- TiCo₂Al in P4/mmm, tetragonal, -1.6% uniaxial strain along [001]: DFT (LDA) density of states N(E) averaged over approximately E_F ± 0.2 eV 0.602 states/eV per atom, average Fermi velocity 3.167 10⁵ m/s, elastic strain energy 2.030 meV per atom, uniaxial tensile stress (negative in compression) -4.390 GPa
- ordered Hf₀.₂₅Zr₀.₇₅N in C2/m, monoclinic, -3% uniaxial strain along [100], other dimensions held: DFT-PBE density of states N(E) averaged over approximately E_F ± 0.2 eV 0.316 states/eV per atom, elastic strain energy 15.20 meV per atom, uniaxial tensile stress (negative in compression) -13.58 GPa
- RuNiGe₄ in R3̄m, rhombohedral: DFT (LDA) density of states N(E) averaged over approximately E_F ± 0.2 eV 0.504 states/eV per atom
- LiInSn in P6₃/mmc, hexagonal: revPBE+D3(BJ) (remark: doubtful) density of states N(E) averaged over approximately E_F ± 0.2 eV 0.323 states/eV per atom
- molybdenum in Fm3̄m, cubic: MS2 density of states N(E) averaged over approximately E_F ± 0.2 eV 1.196 states/eV per atom, average Fermi velocity 5.437 10⁵ m/s
- PbSiGe₂ in P4̄m2, tetragonal, -0.5% biaxial strain in the (001) plane: rSCAN density of states N(E) averaged over approximately E_F ± 0.2 eV 0.057 states/eV per atom
- L12 PdAu3 in Pm-3m, -3% uniaxial strain along [001]: DFT-PBEsol (remark: doubtful) density of states N(E) averaged over approximately E_F ± 0.2 eV 0.322 states/eV per atom
- hexagonal rhenium diboride: DFT (LDA) density of states N(E) averaged over approximately E_F ± 0.2 eV 0.214 states/eV per atom